First-principles data

gaseous ZrCl(OH)3⁺, doublet, cation of: chlorotrihydroxozirconium by ωB97X-D3(BJ) (remark: a structure keeps a stray imaginary mode) → Zr–Cl interatomic distance 2.461 Å, shortest center-to-ligand Zr-O distance 1.872 Å, longest Zr–O distance from the central atom to a ligand 1.990 Å, smallest Cl–Zr–O bond angle 66 degrees, max. bond angle Cl-Zr-O 116 degrees, smallest angle subtended at zirconium by two bonded oxygen atoms 116 degrees
bare Rh(111), ordered monolayer of the thiol C18H38S (R-SH → RS* + ½ H2, R = octadecyl) by r2SCAN+rVV10 on rev-vdW-DF2 geometries (remark: not checked against measurements; a small difference, which magnifies errors) → energy change per molecule added on taking the packing density from 4.02 to 4.60 per nm² (negative if energy is released) -2.8 eV, energy change per molecule added on taking the packing density from 4.60 to 5.36 per nm² (negative if energy is released) -2.0 eV
reaction 57/4 Mo3Si(s) + MoH2Cp2(g) → 19/4 Mo5Si3(s) + 10 Mo2C(s) + 6 H2(g) by RPBE//rev-vdW-DF2 (remark: this method missed its lab check, putting depositions too far uphill) → electronic contribution to the reaction energy -1.16 eV, ΔrG at 200 °C, pi = 1 bar for every gas -5.41 eV, ΔrG at 300 °C, pi = 1 bar for every gas -6.03 eV, ΔrG at 400 °C, pi = 1 bar for every gas -6.66 eV
first transition state for Al–O bond cleavage in Al(OH)2(H2O)-OAl(OH)2(H2O) (Al2O3 cluster model) by H2SO4 in water, 3 further explicit waters, etchant at 1 mol/L, its parts already together, a path on which the metal first binds the new group; at this point: Al-O forms by ωB97M-V/SMD//B3LYP-D4 → Wiberg bond index of the Al–O bond to the leaving group 0.44, intrinsic atomic orbital partial charge on the central aluminum atom 1.55 e, IAO-derived partial atomic charge on the O being displaced -0.91 e, Wiberg bond index of the forming Al–O bond 0.09
a-SiO2 (4.1 OH/nm²), pentanenitrile adsorbed, 1.45 nm² cell by transition-state theory on HSE06-D3(BJ)//r2SCAN+rVV10 (remark: not checked against measurements; one patch of a glass that a learned potential made; the slab has a lower form) → Arrhenius activation energy of molecular desorption at 250 °C 1.22 eV, log10 of the rate coefficient for molecular desorption in s⁻¹ at 150 °C 3.7, log10 of the rate coefficient for molecular desorption in s⁻¹ at 250 °C 6.5, log10 of the rate coefficient for molecular desorption in s⁻¹ at 350 °C 8.3, log10 of the rate coefficient for molecular desorption in s⁻¹ at 450 °C 9.7
wurtzite ZnO (P63mc, No. 186), point defect Ag(Zn), charge +1, spin 1, about Cs symmetry, nucleus: O with 3 Zn at 2.02 Å and 1 Ag at 2.13 Å, 2.13 Å from the atom with the most spin, mean of 2 alike by DFT-HSE06 → integrated p spin density inside the atomic PAW sphere 0.350 electrons
Sc_Al–O_N pair at the 180° (21-30) domain wall in wurtzite AlN, an IDB* with a kink every 2½ cells, whose step moves those kinks, charge +1, defect at (0.333, 0.667, 0) and (0.333, 0.667, 0.5) of the non-polar parent's cell, one defect per 82 Å² of wall by r2SCAN+rVV10 (remark: not checked against measurements; uncorrected for its images' field, which can attract the wall) → Eb (wall step through the defect, easier direction) 0.610 eV, activation energy of the single wall step that crosses the defect, taken in the harder direction 0.759 eV, overall activation energy for the domain wall to cross the defect, easier direction 1.233 eV, largest overall uphill energy for the domain wall to get past the defect, harder of the two directions 1.548 eV
In-Zn-O in the amorphous phase (In:Zn at. ratio 1:5), O atom (neighbours Zn at 2.01 Å (which has 4 O), Zn at 2.02 Å (4 O), In at 2.06 Å (4 O), Zn at 2.07 Å (4 O); 2.97 Å from the defect) at an O vacancy (charge +1; the missing O was bonded to 2 In and 2 Zn; nearest metals Zn at 2.0 Å, In at 2.3 Å, Zn at 2.5 Å, In at 2.9 Å and Zn at 3.3 Å) by HSE06 on r2SCAN geometries (remark: a learned potential made the glass; it may ionize in a larger cell; this form is never the stable one in HSE06) → local s spin magnetization inside the PAW sphere 0.011 electrons, p component of the local spin magnetization in the PAW sphere 0.064 electrons